Compound  Space group  Case  Functional  Remark  Result
bare ruthenium(0001)  -  (cyclopentadienyl)tris(dimethylamido)hafnium adsorbed on a full inhibitor layer of butanethiol (bound by BuSH → C4H9S* + ½ H2; 5.7 per nm²), lateral cell area: 1.57 nm²  optB88-vdW//r2SCAN+rVV10  not checked against measurements  non-dissociative adsorption energy (negative if bound) -0.90 eV
α-germanium selenide  Pnma  Oᵢ center  r2SCAN+rVV10  -  Bader charge on O for defect charge state q = 0 -1.26 e; Bader charge on O for defect charge state q = -2 -1.29 e
CCCC* dissociation to 2 C2* on the Al termination of RuAl(100)  -  -  r2SCAN+rVV10//rev-vdW-DF2  the same calculation in rev-vdW-DF2 missed its lab check  energy barrier for the surface reaction from the adsorbed initial state 0.36 eV
hexagonal lanthanum oxide  -  V_O center, at the O site with 6 La neighbors (average distance 2.73 Å), spin moment 0 μB in the 0 charge state and 1 μB in the -1 charge state  DD-r2SCAN  one charge is never the lowest (negative U); the host also self-traps holes; such values missed their lab check  vertical optical emission energy, defect to valence band, charge -1 before capture 4.54 eV
bare Mo(110)  -  C atom (in C5H4; bonded to 2 C, and to 2 Mo of the surface) of the adsorbed product of the step C5H5* → C5H4* + H* (earlier: Cp is adsorbed alone), coverage 0.89 per nm²  r2SCAN on r2SCAN+rVV10 geometries  the product may have lower forms  ground-state Bader charge of C -0.34 e; Bader charge of C with the core hole (hole charge included) -1.18 e; adsorbate's uptake of Bader electrons in response to core ionisation (overstates the charge transfer) 0.85
gaseous NbF3⁻  -  anion of: niobium trifluoride  ωB97M-V//ωB97X-D3(BJ)  a ground state's spin is unsure  ground-state 2S + 1 value 2
reduced-density amorphous InGaZnO₄ (ρ = 5.53 g cm⁻³)  -  In atom (with a share of the trapped electrons; neighbours O at 2.18, 2.23, 2.28 and 2.38 Å; nearest metal Zn at 2.57 Å; 1.72 Å from the defect) at an O vacancy holding one H (charge -1; as H on metal; the missing O was bonded to 3 In and 1 Zn; nearest metals In at 1.7 Å, Zn at 2.0 Å, In at 2.5 Å, In at 2.7 Å and In at 2.8 Å)  r²SCAN  a learned potential made the glass; it may ionize in a larger cell; metals trap two of the electrons, and in HSE06 such forms are almost never as stable as charge +1  sphere-projected s population difference for the same atom (defective minus defect-free) 0.18
alpha-quartz silica  -  Re_Si center, q = -1, S = 2, approximate C2 symmetry  DD-PBE0 on HSE06 geometries  the ground state is unsure  total net spin on oxygen atoms 0.72 electrons; total net spin on rhenium atoms 3.23 electrons; total net spin on silicon atoms 0.04 electrons
AlCl3 adsorbed on Ge(111), with one Cl on each top Ge atom  -  coverage 0.80 per nm², intact  r2SCAN+rVV10  -  shortest Al-Cl bond length between adsorbate and surface 2.68 Å; largest change in aluminum-chlorine bond length on adsorption 0.017 Å
reaction SiCH3* + H* → CH4* + Si* on Si-terminated MnP-type RhSi(011) (axes b < a < c)  -  -  rev-vdW-DF2  this method missed its lab check  activation barrier from reactants adsorbed at infinite separation 1.74 eV
beta-silicon nitride  P6₃/m  Ge_Si-V_N pair, N site, CN = 3 (Si), d_avg = 1.74 Å, M = 0 μB (q = -1), 1 μB (q = -2), metastable at q = -1  r2SCAN + one-dimensional multiphonon theory with HSE06 coupling  from an extrapolated curve; such values missed their lab check badly, and real capture can be far faster  direct multiphonon electron capture cross-section at room temperature, charge state -1 1.4e-18 cm²
solid C12H28O4Si (SMILES CC(C)O[Si](OC(C)C)(OC(C)C)OC(C)C)  -  molecular solid, I41/a, 2 f.u. per primitive cell  r2SCAN+rVV10//rev-vdW-DF2  the same calculation in rev-vdW-DF2 missed its lab check on differences between like compounds  electronic sublimation energy (no vibrational corrections) 110.1 kJ/mol; heat of sublimation at 298 K 105.6 kJ/mol
La substituting for Hf at the 180° domain wall on (100) in ferroelectric orthorhombic (Pca2_1) HfO₂  -  wall without tetragonal-mode reversal or polar-layer shift, one q = -1 defect per 51 Å² of wall, located at (0.5, 0, 0.5) in the non-polar parent cell  PBEsol on r2SCAN+rVV10 geometries  not checked against measurements; uncorrected for its images' field, which can attract the wall  abs(ΔE) between the two domains 0.001 eV
isolated Rh⁰–In⁰ atom pair  -  most stable electronic state found  scalar-relativistic r2SCAN  -  gap from the lowest to the next electron configuration found with the atoms 1.1 Å apart 0.41 eV; gap from the lowest to the next electron configuration found with the atoms 1.2 Å apart 0.12 eV; gap from the lowest to the next electron configuration found with the atoms 1.3 Å apart 0.50 eV; gap from the lowest to the next electron configuration found with the atoms 1.4 Å apart 0.86 eV; gap from the lowest to the next electron configuration found with the atoms 1.5 Å apart 0.82 eV; gap from the lowest to the next electron configuration found with the atoms 1.6 Å apart 0.84 eV
an isolated pair of neutral Ag and I atoms  -  lowest electronic state found  scalar-relativistic r2SCAN  -  gap from the lowest to the next electron configuration found with the atoms 0.9 Å apart 0.35 eV
silicon nitride wet-etch step in which aqueous F⁻ with NH₄⁺ breaks the Si-N bond of the model cluster Si(OH)₃-NH₂  -  3 additional explicit water molecules, 1 M preassociated etchant, associative pathway  DLPNO-CCSD(T)/CBS//B3LYP-D4 plus ωB97M-V/SMD solvation  this method missed its lab check  ΔG of the reactant complex vs. separated reactants (25 °C) 27.9 kJ/mol; free energy of TS1 (Si–F formation with H transfer) relative to the isolated reactants at 25 °C 46.0 kJ/mol; ΔG(separated reactants → intermediate adduct) at 25 °C -19.6 kJ/mol; ΔG of TS2 vs. separated reactants (Si–N cleavage, 25 °C) -4.3 kJ/mol; Gibbs free energy of the product complex relative to the separated reactants at 25 °C -20.2 kJ/mol
isolated Zn⁰–Bi⁰ atom pair  -  classical trajectories on the repulsive branch of the lowest potential curve found, at the stated c.m. energy  scalar-relativistic CCSD(T)  not checked against measurements  cross section for momentum transfer at an energy of 100 eV 4.82 Å²; cross section for momentum transfer at an energy of 300 eV 3.14 Å²
diffusion of the B interstitial or interstitialcy along the Σ9 (221)[1-10] symmetric tilt grain boundary in diamond-cubic Si  -  charge 0  PBEsol  not checked against measurements  energy barrier to migration along [1-10] 1.24 eV; energy barrier to migration along [11-4] 1.58 eV; lowest activation energy for migration along the boundary minus that in the bulk 0.51 eV; migration barrier in the easiest direction minus the bulk's, plus the segregation energy -0.32 eV
chlorinated (0001) surface of α-Al₂O₃ bearing 5.1 terminal chlorine atoms and 5.1 bridging OH groups per square nanometer  -  etch step *AlCl + *O + HF(g) + HF(g) → *AlCl-F + *O-H + HF(g) (HF splitting its H-F bond over AlCl and O, with a second HF as the proton's relay), periodic slab with a lateral area of 1.37 nm²  HSE06-D3(BJ)//r2SCAN+rVV10  -  calculated initial thin-slab band gap including surface states 6.88 eV; E_HOMO − E_vac of the slab before reaction -9.46 eV; E_LUMO (slab, before reaction, vs. vacuum) -2.58 eV; calculated electronic gap of the thin product slab (surface states included, no gas-phase products present) 6.72 eV; vacuum-referenced energy of the slab's highest occupied state after reaction and desorption of any volatile product -9.39 eV; E_LUMO − E_vac of the slab (after the step, any gaseous product desorbed) -2.67 eV
cobalt disilicide (CoSi₂)  Fm-3m  fluorite phase, relaxed tensile test along [100], constant confining pressure of 8 GPa, σ and ε referenced to the hydrostatically compressed crystal  PBEsol  -  true stress at 1% elongation 1.53 GPa; true stress at 2.5% elongation 3.59 GPa; true stress at 5% elongation 6.66 GPa; true stress at 7.5% elongation 9.58 GPa; true stress at 10% elongation 12.4 GPa; true stress at 12.5% elongation 14.9 GPa
zinc selenide (ZnSe)  F-43m  silver replacing zinc at the intrinsic stacking fault on the (111) plane, net charge -1 e  HSE06 on r2SCAN geometries  not checked against measurements  dopant segregation energy at the site closest to the fault plane, taken from the side of the polar fault with the lower dopant energy, negative values meaning segregation is favored 0.001 eV; minimum segregation energy over sites near the planar fault, for the side of the polar fault on which the defect has the lower energy, negative if bound to the fault -0.008 eV
dissociation of adsorbed CHNH₂ into adsorbed CNH₂ and H on the N/Ti-terminated TiN(100) surface  -  -  RPBE//rev-vdW-DF2  not checked against measurements  reaction energy for separately adsorbed reactants and products 1.08 eV
vacancy of oxygen at the 180-degree domain wall on (100) in polar orthorhombic (Pca21) Hf₀.₅Zr₀.₅O₂  -  polar layers in register with no change of tetragonal pattern, alternating cation planes normal to c, defect with q = 0 at (0.25, 0.25, 0.25) referred to the non-polar parent cell, O site in 4-fold coordination, domain boundary area of 51 Å² per defect  HSE06 on r2SCAN+rVV10 geometries  not checked against measurements; the fixed cell favours places midway through a step  energy of attraction between the defect and the domain wall (negative if they repel) 0.005 eV
gaseous GeH2(OH)  -  name: dihydrido(hydroxo)germanium  binary-encounter-Bethe (BEB) theory on Hartree-Fock orbitals with an ωB97M-V threshold  not checked against measurements  electron-impact TICS at 10 eV 0.203 Å²; electron-impact TICS at 12 eV 0.459 Å²; electron-impact TICS at 15 eV 1.06 Å²; electron-impact TICS at 20 eV 2.34 Å²; electron-impact TICS at 30 eV 4.21 Å²; electron-impact TICS at 50 eV 5.61 Å²
amorphous In-Zn mixed oxide with a molar In-to-Zn ratio of 1:5  -  78 O atoms, undefected host, quenched structure no. 1  r²SCAN  not checked against measurements; a learned potential made the glass  std dev of initial-state ΔBE(O 1s) over atomic sites 0.31 eV; lowest initial-state O 1s BE shift relative to the site average -0.75 eV; maximum initial-state O 1s CLS (site BE minus the atoms' mean BE) 1.00 eV
formation of [B(C₄H₄O₆)(OH)] from [B(OH)₃] and C₄H₆O₆ in aqueous solution with release of 2 H₂O  -  ligand, in any protonation state: L-tartrate  PBE0-D3(BJ)/SMD//B3LYP-D4 with 12 explicit outer waters  not checked against measurements, and ωB97M-V/SMD's mean absolute error on binding constants is 1.8 log units  log K value for the reaction at 25 °C -1.4
FeI₂⁺ + CO + 2e⁻ channel in electron ionization of gas-phase FeI₂(CO)  -  -  PBE0-D3(BJ)//ωB97X-D3(BJ)  not checked against measurements; a ground state's spin is unsure  E_th (thermochemical, 0 K) 9.78 eV
an O vacancy in amorphous In-Ga-Zn oxide (In:Ga:Zn = 1:3:6)  -  154-atom sample no. 6  HISS + transition-state theory with r2SCAN prefactors  a learned potential made the glass; not checked against measurements; corrected for the glass's own relaxation  log10 D (cm²/s) at 100 °C, E_F at the CBM, with trapping in charge state 0 -31.5; log10 D (cm²/s) at 200 °C, E_F at the CBM, with trapping in charge state 0 -25.4; log10 D (cm²/s) at 300 °C, E_F at the CBM, with trapping in charge state 0 -21.5; log10 D (cm²/s) at 400 °C, E_F at the CBM, with trapping in charge state 0 -18.7
reaction Ni(acac)* + O* → Ni* + CH3C(O)2CHC(CH3)O* on Ni(111)  -  acac: acetylacetonate  optB88-vdW//rev-vdW-DF2  this method puts whole depositions too far uphill  reaction energy for separately adsorbed reactants and products 1.52 eV
a-In–Ga–Zn–O with cation ratio In:Ga:Zn = 1:1:4  -  O atom (bonded to 4 Zn at 1.89 to 2.08 Å), undefected host, quenched structure no. 4  r²SCAN  such values missed their lab check; a learned potential made the glass  ¹⁷O quadrupole coupling constant (C_Q) 2.08 MHz; quadrupolar asymmetry parameter η_Q 0.07
the reaction SiCl3F* → SiCl2F* + Cl* on Si-terminated NiSi2(111)  -  -  RPBE//rev-vdW-DF2  -  E_TS relative to the gas-phase reactant 1.24 eV
an isolated pair of neutral F and Rb atoms  -  lowest electronic state found, head-on collision, by centre-of-mass energy  scalar-relativistic CCSD(T)  not checked against measurements  turning-point distance for a collision energy of 1000 eV 0.4397 Å; turning-point distance for a collision energy of 3000 eV 0.287 Å